DFT results

r²SCAN predicts that FeCuBr2I2 (space group P1, triclinic) ((010) biaxial strain, ε = -2%) has a calculated band gap of 0.9 eV.

HSE06 gives CuAu2SbS4 (space group I-42m, tetragonal) a calculated band gap of 0.0 eV.